Crystal  Symmetry  Functional  CIE L*  a* coordinate in CIELAB color space  CIE 1976 b* coordinate  C* (CIELAB color)
CoGa4Ir2  R-3m  r2SCAN  78  1  4  4
LaO6PtRa2  Fm-3m  r2SCAN  41  0.00  -4  4
Al3LaRhSi2Y2  Amm2  r2SCAN  77  -1  0.00  1
Ba2PdAg  P21/m  r2SCAN  72  -1  4  4
Pt5ScSn5Zr4  R3m  r2SCAN  76  -2  -6  6
LaMgPd4  F-43m  r2SCAN  81  -6  9  11
LaRhTi  P4/nmm  r2SCAN  77  -4  -1  5
AlC2Nb3  P63/mmc  r2SCAN  80  1  5  6
Al4CuPt3Y2  P-4m2  r2SCAN  83  0.00  11  11
CuIn3Rh4  P4/mmm  r2SCAN  78  0.00  4  4
Mg2MnNi2  Immm  r2SCAN  80  1  6  6
AsB2Ta3  P63/mmc  r2SCAN  76  2  1  2
Ta2WCr  Fm-3m  r2SCAN  78  0.00  0.00  1
Al4GaLa2Pt3  P-4m2  r2SCAN  78  6  3  6
Au6Ba2GeSb  C2/m  r2SCAN  80  1  4  5
AsP  P-3m1  r2SCAN+rVV10  65  1  -2  3
B2GaIr5Zn2  P4/mbm  r2SCAN  72  2  1  3
Fe2NbTi  P4/mmm  r2SCAN  77  1  1  1
Fe4RuTa5  P4/mmm  r2SCAN  78  -1  1  2
AgAuN2Sr4  Amm2  r2SCAN  71  3  5  6
B6Ca3Rh8  Fmmm  r2SCAN  74  0.00  2  2
SrCuGa  P213  r2SCAN  82  -3  2  4
Cu2Ti3Zr  P4mm  r2SCAN  83  -4  3  5
Pt2SnSb  P-6m2  r2SCAN  82  -3  1  3
Au4Ga2Mg3  C2/m  r2SCAN  87  1  0.00  1
Ge7Ir3Sr  R-3c  r2SCAN  75  0.00  0.00  0.00
AgAu2Cu2Pd2  C2/m  r2SCAN  81  2  5  6
CuLaP2Pd  I-4m2  r2SCAN  74  -2  -1  3
Cu2V3  I4/mmm  r2SCAN  80  1  0.00  1
BaCu3Si  P4/nmm  r2SCAN  77  0.00  7  7
Ga4Y3Zn4  Immm  r2SCAN  79  1  -3  3
AgAlBa2  R3m  r2SCAN+rVV10  82  -3  12  12